DFT results

compound, space group, functional, result
YPtGe2, Immm, r2SCAN, v_F (rms) 5.60 10⁵ m/s; maximum-to-minimum plasma frequency ratio 1.71
Sr5LaAlSi5, Amm2, r2SCAN, v_F (rms) 3.25 10⁵ m/s
NaMo6S8, P-3, r2SCAN, v_F (rms) 1.62 10⁵ m/s; maximum-to-minimum plasma frequency ratio 2.91
LiIrZn2, Fm-3m, r2SCAN, v_F (rms) 9.96 10⁵ m/s
Pb2Ta3S6, P-3m1, r2SCAN, v_F (rms) 5.97 10⁵ m/s; average in-plane plasma frequency (r2SCAN) 5.15 eV
Y3Ir2Ge3, Cmcm, r2SCAN, v_F (rms) 4.37 10⁵ m/s
ThMn2Ge2, I4/mmm, r2SCAN, "v_F (rms) 3.81 10⁵ m/s; ω_p↑² − ω_p↓² (↑ majority spin, ↓ minority spin) 0.0 eV²"
La2C2I, C2/c, r2SCAN, "v_F (rms) 5.12 10⁵ m/s; ω_p,mid/ω_p,min 5.1"